First-principles data

* MgPb3S4 [R-3m], neutral Pb vacancy (site 2 of 2), 32-atom cell: PBEsol calculated largest spacing between adjacent energy levels near the Fermi level 0.355 eV, calculated electronic gap between occupied and empty levels 0.000 eV
* Mn2Ni5Ge [Pbam], zinc dopant on a nickel site (ZnNi) (site 3 of 3), 1 in every 20 substituted: LDA (remark: doubtful: it includes the strain energy of another functional's geometry) substitution energy E_sub 0.48 eV
* BaLaMn2S5 [P4/mmm]: PBEsol (remark: not the ground state) average DOS within approximately ±0.4 eV of the Fermi level 0.351 states/eV per atom, degree of spin polarisation around EF -10.74 %, max. atomic spin moment ms 3.629 μ_B
* modified-fluorite ruthenium(IV) oxide, gadolinium dopant on a ruthenium site (GdRu), 1 in every 8 substituted: TM average DOS within approximately ±0.4 eV of the Fermi level 0.573 states/eV per atom, degree of spin polarisation around EF 1.57 %, total magnetization of the cell 6.737 μ_B, max. atomic spin moment ms 6.698 μ_B
* RhCo2NiAg2 [P1]: PBEsol formation energy 0.24 eV/atom
* CrPd2O6, neutral oxygen-site vacancy (VO) (next to 1 Cr and 2 Pd) in a sheet, cell size N_atoms = 27: HSE06 ionization energy 8.47 eV
* MgBeSi2As4 [I-4], Sb substituting for Si (site 2 of 2), 1 in 16: r²SCAN+SOC calculated largest spacing between adjacent energy levels near the Fermi level 0.827 eV, calculated electronic gap between occupied and empty levels 0.000 eV
* La5PdCu2 [Fmmm], neutral Cu-on-Pd antisite, 32-atom cell, from the pure elements: PBEsol formation enthalpy 1.37 eV
* HfZrW4O16 [C2/m]: rev-vdW-DF2 (remark: doubtful) harmonic average of the effective mass of holes over crystal directions 3.662 m₀
* Sr12AgPt3 [R-3]: PBEsol V/N 41.8 Å³ per atom
* CuGePS [R3m], gallium dopant on a germanium site (GaGe), 1 in every 13 substituted: rev-vdW-DF2 average DOS within approximately ±0.4 eV of the Fermi level 0.179 states/eV per atom
* Co3Pt2Al [P4/mmm], (101) surface, 10.4 Å film: r²SCAN+rVV10 average DOS within approximately ±0.2 eV of the Fermi level 0.680 states/eV per atom, degree of spin polarisation around EF -48.61 %, max. atomic spin moment ms 2.269 μ_B
* strontium tellurate (SrTeO4) [C2/c], (001) face, film 6.2 angstroms in thickness: HSE06 calculated lowest direct bandgap 2.860 eV
* rubidium hexafluorobromate (RbBrF6) [R-3m], (11-20) face, film 7.8 angstroms in thickness: LDA (remark: doubtful: it includes the strain energy of another functional's geometry) E_surf 0.12 J/m2
* Sc4InGeC2 [P-6m2], neutral carbon-site vacancy (VC), cell size N_atoms = 32: LDA average DOS within approximately ±0.4 eV of the Fermi level 0.512 states/eV per atom
* Y4SnC2Bi (11-20) surface [P-6m2], film 5.4 angstroms in thickness: HISS average DOS within approximately ±0.2 eV of the Fermi level 0.420 states/eV per atom
* ZrWMoN2 [Cc]: r2SCAN formation energy -0.73 eV/atom
* KAgO2 [Cmcm]: r2SCAN formation energy -0.82 eV/atom
* SrLaCu2As2 (11-20) surface [P-3m1], film 4.2 angstroms in thickness: HSE06 calculated band gap Eg 0.00 eV
* Mg2Cd2STe3 [P1], bismuth dopant on a tellurium site (BiTe) (next to 3 Cd and 1 Mg), 1 in every 12 substituted: LC-ωPBE calculated electronic gap between occupied and empty levels 5.124 eV, total magnetization of the cell 1 μ_B, max. atomic spin moment ms 0.329 μ_B
* diamond-cubic Ge [Fd-3m], Li substituting for Ge, 3.12% Li: HSE06 calculated largest spacing between adjacent energy levels near the Fermi level 0.232 eV, calculated electronic gap between occupied and empty levels 0.000 eV
* Hf2PtS6 [P-3m1]: DSH calculated largest spacing between adjacent energy levels near the Fermi level 1.463 eV, calculated electronic gap between occupied and empty levels 1.463 eV
* Y3PtIn5 (10-10) surface [P-62m], film 12.8 angstroms in thickness: r²SCAN+SOC (remark: doubtful: it includes the strain energy of another functional's geometry) E_surf 1.05 J/m2
* NiN2S2 [C2/m]: rVV10 calculated largest spacing between adjacent energy levels near the Fermi level 0.523 eV, calculated electronic gap between occupied and empty levels 0.523 eV
* Na4GaI5 [C2/m]: r2SCAN formation energy -1.36 eV/atom
* GaAl4B3N8 [Cm], neutral aluminum-site vacancy (VAl) (site 4 of 4), cell size N_atoms = 32: CAM-B3LYP (remark: doubtful: the moment doesn't fit the electron count, so bands are partly filled on this k-mesh) calculated largest spacing between adjacent energy levels near the Fermi level 3.142 eV, calculated electronic gap between occupied and empty levels 0.000 eV, total magnetization of the cell 2 μ_B, max. atomic spin moment ms 0.634 μ_B
* Co2ZnSi [P4/mmm]: PBEsol lowest Γ-point phonon frequency excluding acoustic modes (imaginary reported as negative) 175.4 cm⁻¹
* CaSc2Pt3 [P4/mmm], (101) surface, 12.4 Å film: PBEsol (remark: doubtful) average DOS within approximately ±0.2 eV of the Fermi level 0.602 states/eV per atom
* PdAu2In [I-4m2], neutral gold-site vacancy (VAu) (site 2 of 2), supercell size: 32 atoms, reference: pure elements: PBEsol formation enthalpy 0.49 eV
* Sc3Zr2Co2, thin (001)-oriented layer, roughly 15 angstroms thick, using the ordered phase's crystallographic axes, outermost scandium atoms replaced by lutetium: r2SCAN vacuum work function 2.65 eV
* Cd5S2Se2Te [Cm], (010) surface, 6.4 Å film: HISS (remark: doubtful: it includes the strain energy of another functional's geometry) E_surf 0.38 J/m2
* Ga5As4Sb [I-4], (100) surface, 4.5 Å film: PBEsol E_surf 0.99 J/m2